Nb2PdSi2 in No. 12 was studied in DFT (r2SCAN), where its imaginary part of the interband dielectric function at 0.5 eV equals 66, its imaginary part of the interband dielectric function at 0.75 eV equals 48, its imaginary part of the interband dielectric function at 1 eV equals 37, its imaginary part of the interband dielectric function at 1.25 eV equals 29, its imaginary part of the interband dielectric function at 1.5 eV equals 28 and its imaginary part of the interband dielectric function at 2 eV equals 22.

Within DFT (r2SCAN), SrZn2Ge2 in P4/nmm is found to have an imaginary part of the interband dielectric function at 3 eV of 20 and an imaginary part of the interband dielectric function at 5 eV of 7.1.